First-principles data

We ran DFT (r2SCAN) on a tetragonal BaMgAg(100) slab [P4/nmm] (9.4 Å thick) and found that its γ_surf is 0.53 J/m2. We ran DFT (PBEsol) on the (0001) surface of Mn3Ga4 [R-3m] (19.5 Å film) and found that its γ_surf is 1.51 J/m2.